First-principles data

PBE gives a neutral Pt-site vacancy (site 3 of 3) in a sheet of ordered PtS$_{0.25}$Se$_{1.75}$ (24-atom supercell, referenced to the pure elements) a formation energy of 3.41 eV.
Experiment gives CrSi2 (P6222) a work function of 3.9 eV (approximate mid-value of reported values). PBEsol gives the (0001) facet of hexagonal chromium disilicide (8.4-Å-thick slab) (remark: doubtful) a work function of 4.28 eV.
PBE gives InGaP2 (Cm) a shear modulus (Hill average) of 39.40 GPa, a Young's modulus (Hill average) of 98.84 GPa, a Poisson's ratio (Hill average) of 0.254, a Vickers hardness (empirical estimate) of 5.950 GPa, a longitudinal speed of sound in a polycrystal of 5.242 km/s and a transverse speed of sound in a polycrystal of 3.009 km/s.
PBE predicts that a 2D sheet of 2H-SSeW (2-layer-thick film) has a mean electron effective mass of 0.32 electron masses.
r²SCAN+D3(BJ) predicts that a 2D sheet of 1T-SSeSn (3-layer-thick film) has a hole mass (harmonic mean over directions) of 0.429 m_e.
LDA predicts that the (010) facet of Al$_2$AsGaP$_2$ (#44) (9.8-Å-thick slab) (remark: doubtful: it includes the strain energy of another functional's geometry) has a surface energy of 0.99 J/m².
HSE06@PBE predicts that O$_4$PbSn$_3$ (#25) has a calculated smallest direct gap of 2.474 eV.
r2SCAN gives a Pb atom occupying a Sc lattice site in CuSScTe (#25) (substituted fraction x = 1/8) a calculated gap between filled and empty levels of 0.000 eV.